Compound & Space group & System & Theory & Remark & Result & observed \\
\hline
Tl2ZrF6 & P-3m1 & +1% biaxial strain in the (0001) plane & HSE06+BSE & - & binding energy of the lowest direct exciton 0.820 eV; energy of the lowest bright exciton 5.434 eV; refractive index at 589 nm with excitons 1.915 & - \\
monoclinic Al2 Li2 S1 Se3 & No. 5 & - & r2SCAN & without LO-TO splitting & highest zone-center phonon frequency 416 cm⁻¹ & - \\
trigonal Al1 As1 In1 P1 & No. 156 & P = 2 GPa & r2SCAN & - & calculated band gap 1.8 eV & - \\
tetragonal Au1 Ru2 Y3 & No. 123 & +3% [100] uniaxial strain & HSE06 & - & volume 21 Å³ per atom & - \\
orthorhombic Al3 Ga1 P3 Sb1 & No. 38 & - & vdW-DF-cx & - & volume 22 Å³ per atom & - \\
tetragonal C4 Hf1 V1 W2 & No. 123 & - & LDA & - & density of states within about 0.2 eV of the Fermi level 0.459 states/eV per atom & - \\
trigonal As1 Ga2 In2 Sb3 & No. 156 & +3% (0001) biaxial strain, out-of-plane dimension fixed & r2SCAN & - & mean distance to the nearest neighbour 2.710 Å; shortest distance from Sb to its first shell of neighbours 2.685 Å; longest distance from Sb to its first shell of neighbours 2.869 Å & - \\
tetragonal Al3 Nb1 Rh2 & No. 123 & - & PET-OMat-S (machine-learned potential) & - & formation energy -0.8 eV per atom & - \\
spinel CdIn2O4 & Fd-3m & +2.4% biaxial strain in the (111) plane & MACE-MPA-0 (machine-learned potential) & - & lowest optical phonon at the zone centre (negative if imaginary) 76.34 cm⁻¹ & - \\
AlLiSe2 & No. 166 & - & PET-OMat-S (machine-learned potential) & - & shear modulus (Hill average) 28.83 GPa; Young's modulus (Hill average) 72.03 GPa; elastic constant C11 118.7 GPa; elastic constant C12 34.22 GPa; elastic constant C13 18.31 GPa; elastic constant C33 70.41 GPa & - \\
tetragonal Ge1 Te3 & No. 123 & - & HSE06 & doubtful & density of states within about 0.2 eV of the Fermi level 0.316 states/eV per atom; mean Fermi velocity 12.30 10⁵ m/s & - \\
tetragonal Al1 Si1 Ti2 & No. 123 & - & HSE06 & - & lowest optical phonon at the zone centre (negative if imaginary) 261.8 cm⁻¹ & - \\
rhombohedral Ir1 Li1 Se2 & No. 166 & using the LiIrS$_2$ cell parameters & HSE06 & - & lowest optical phonon at the zone centre (negative if imaginary) 201.8 cm⁻¹ & - \\
TaNbMo & Imma & on the lattice of ZrNbMo & WC & - & density of states within about 0.2 eV of the Fermi level 0.500 states/eV per atom & - \\
rhombohedral Ba2 Se1 Te1 & No. 166 & - & PBEsol on HSE06 bands + spin-orbit coupling & - & electron mobility at 300 K (mean over directions) 44.31 cm²/(V s); electron mobility at 300 K (in the basal plane) 44.52 cm²/(V s); electron mobility at 300 K (along c) 43.90 cm²/(V s) & - \\
tetragonal Ag2 Pb1 Te4 Zn1 & No. 82 & - & SevenNet-l3i5 (machine-learned potential) & - & formation energy -0.2 eV per atom & - \\
orthorhombic Al3 As1 S3 Sc1 & No. 71 & - & LDA & - & volume 17 Å³ per atom & - \\
monoclinic Hg1 Pb2 Se6 Sn3 & No. 12 & -3% [010] uniaxial strain & PET-MAD-S 1.6 (machine-learned potential) & - & volume 28 Å³ per atom & - \\
monoclinic As1 Co1 O4 & No. 12 & P = 2 GPa & r²SCAN+D3(BJ) & without LO-TO splitting & highest zone-center phonon frequency 695 cm⁻¹ & - \\
corundum-type gallium oxide & - & (10$\bar{1}$0)-plane biaxial strain: +1% & HSE06 & - & calculated band gap 4.4 eV & unstrained Ga2O3 (α, corundum, R-3c): band gap = 5.1 eV \\
orthorhombic Co4 Si4 Ta1 Zr1 & No. 65 & - & PET-OMat-S (machine-learned potential) & - & shear modulus (Hill average) 92.20 GPa; Young's modulus (Hill average) 237.8 GPa; highest zone-centre vibration of the computed cell 513.1 cm⁻¹; energy of mixing from Co2ZrSi2 and Co2TaSi2 in the I4/mmm structure 0.989 meV/atom; Poisson's ratio (Hill average) 0.290; longitudinal speed of sound in a polycrystal 6.304 km/s & - \\
Ca2Br7Cl & P1 & - & PBE0 & - & calculated band gap 3.6 eV & - \\
ZnAlPS & R3m & - & r2SCAN & - & volume 20 Å³ per atom & - \\
trigonal Al1 La1 Mg1 Pb2 & No. 156 & - & r2SCAN & without LO-TO splitting & highest zone-center phonon frequency 237 cm⁻¹ & - \\